| Crystal | Symmetry | Case | Functional | Remark | Result |
|---|---|---|---|---|---|
| Pb2AgClBr4 | C2/m, No. 12 | indium-for-lead substitution, 1 in 6 | GGA-PBEsol | - | substitutional energy 1.15 eV |
| Pt4Rh3Cr2 | C2/m, No. 12 | - | GGA-PBEsol | not the ground state | lowest Γ-point phonon frequency excluding acoustic modes (imaginary reported as negative) 89.43 cm-1 |
| OsZrAs | P-62m, No. 189 | (10-10) surface plane, 5.7 Å film | rev-vdW-DF2 | - | electron work function 4.03 eV |
| β-gallium monoselenide | - | germanium-for-selenium substitution, 1 in 16 | HSE | - | calculated ε(lowest unoccupied) − ε(highest occupied) 0.784 eV |
| Ni4Ti | I4/m, No. 87 | (110) surface plane, 4.0 Å film | HSE | - | electron work function 4.48 eV |
| MgLaYAg | P4mm | (110) surface, 7.9 Å film | r²SCAN | - | electron work function 3.29 eV |
| SnTiZr | P4/nmm, No. 129 | tantalum-for-zirconium substitution, 1 in 8 | OFR2 | doubtful: it includes the strain energy of another functional's geometry | substitutional energy 1.47 eV |
| CuNiCo2 | R3m, No. 160 | (11-20) surface plane, 4.9 Å film | r²SCAN | doubtful: it includes the strain energy of another functional's geometry | surface energy 2.36 J/m^2 |
| rock-salt ZnO | Fm-3m | Hf substituting for Zn, 1 in 27 | r²SCAN | - | a 4.313 Å; ⟨d⟩ from the doped site to its 6 NNs 2.097 Å; relative change in mean atomic volume 3.256 % |
| Zn2IrTa | I-4m2, No. 119 | (100) surface plane, 10.4 Å film | HSE | - | calculated band-gap energy 0.00 eV |
| MoTa3 | Imma, No. 74 | (001) surface plane, 9.2 Å film | HSE | doubtful: it includes the strain energy of another functional's geometry | surface energy 2.70 J/m^2 |
| PdNb2 | I4/mcm, No. 140 | (100) surface plane, 12.6 Å film | MACE-MPA-0 (machine-learned potential) | - | surface energy 1.95 J/m^2 |
| AuAg4 | R-3m | - | HSE12s | - | DOS within ~0.2 eV of E_F 0.226 states/eV per atom |
| PdCoLaP2 | P4/nmm, No. 129 | (110) surface plane, 4.1 Å film | GGA-PBEsol | - | surface energy 1.31 J/m^2 |
| Ru6Hf2C | Fm-3m, No. 225 | (111) surface plane, 18.3 Å film | r²SCAN | - | ⟨d_NN⟩ 2.199 Å; z_max − z_min of the slab's atomic positions 16.01 Å; closest atom–atom distance 2.001 Å |
| ZnNi2Ca2 | Immm, No. 71 | neutral calcium-on-zinc antisite, 40-atom cell | r2SCAN+rVV10 | - | DOS within ~0.4 eV of E_F 0.491 states/eV per atom |
| PdIn2 | I4/mcm | - | HSE | - | bulk modulus B 83 GPa |
| Cu2GeSe2Te | Imm2, No. 44 | - | MACE-MPA-0 (machine-learned potential) | - | formation energy from the elements -0.21 eV per atom |
| Ta3NbSn8 | P422 | - | GGA-PBEsol | - | formation energy from the elements -0.09 eV per atom |
| Cu5AuPt2 | I4/mmm, No. 139 | neutral missing copper atom (next to 2 Au, 6 Cu and 4 Pt), 32-atom cell, from the pure elements | GGA-PBEsol | - | formation energy 1.35 eV |
| TiW2Mn | F-43m | (110) surface, 6.5 Å film | BLYP | - | electron work function 3.95 eV |
| Mg2IrAl3 | R-3m | neutral Mg-on-Al antisite, 24-atom cell | HSE | - | DOS within ~0.4 eV of E_F 0.266 states/eV per atom |
| Hf2Au3 | I4/mmm | (110) surface, 9.8 Å film | r²SCAN | - | surface energy 1.35 J/m^2 |
| AgCu2Sn4 | - | (10-11) film, about 7 Å thick (on the ordered crystal's own axes), with Al for the outermost Sn | r²SCAN | - | electron work function 4.20 eV |
| ReZrSe4 | - | sheet | GGA-PBEsol | - | DOS within ~0.4 eV of E_F 0.517 states/eV per atom |
| NbTaCN | P3m1, No. 156 | - | HSE12s | - | DOS within ~0.4 eV of E_F 0.315 states/eV per atom |
| V4TiTaHf2Ge4 | Amm2, No. 38 | - | GGA-PBEsol | - | mixing energy relative to HfTiV2Ge2 and HfTaV2Ge2 in the Cmcm structure -8.411 meV per atom |
| Nb9Ni2Pt16 | C2/m | far pair | r²SCAN | - | DOS within ~0.4 eV of E_F 0.561 states/eV per atom; pair interaction energy E_int (negative values indicate attraction) 0.004 eV |
| Ir5MoV4 | P4/mmm, No. 123 | (110) surface plane, 5.8 Å film | r2SCAN+SOC | - | calculated band-gap energy 0.00 eV |
| ordered Nb3Mo0.75W0.25 | I4/mmm, No. 139 | - | SOGGA | - | DOS within ~0.4 eV of E_F 1.082 states/eV per atom; mixing energy relative to Nb3Mo and Nb3W in the P4/mmm structure -0.339 meV per atom |
| Mo3TiS2Te6 | Pm, No. 6 | bismuth-for-molybdenum substitution (next to 2 S and 4 Te), 1 in 6 | rVV10 | - | a 6.230 Å; unit-cell edge length b 3.601 Å; c-axis lattice parameter 14.21 Å; ⟨d⟩ from the doped site to its 6 NNs 3.026 Å; relative change in mean atomic volume 5.506 % |
| Ti8Al | I4/mmm | - | EAM (force field) | - | cell volume per atom 17.4 Å³ per atom |